{"compound": "an isolated pair of neutral Zr and In atoms", "system": "lowest electronic state found, relative to the separate atoms", "method": "scalar-relativistic MP2", "remark": "not checked against measurements; less sure, as one determinant describes the pair poorly", "interaction energy (1.8 Å apart) [eV]": 9.404, "interaction energy (2.6 Å apart) [eV]": -1.098}
{"compound": "tetragonal CuAl2", "space_group": "#140", "system": "Ti_Al-C_i pair, θ phase structure, 96-site supercell, 4.62 Å apart, sharing 1 host neighbour, C beside 4 Al", "method": "r2SCAN", "change in the relaxation volume on pairing [Å³]": 0.1, "largest displacement of a host atom [Å]": 0.23, "Bader charge of Ti [e]": 1.11, "shortest Ti-Cu distance [Å]": 2.66, "displacement of Ti off the lattice site [Å]": 0.13, "Bader charge of C [e]": -2.62}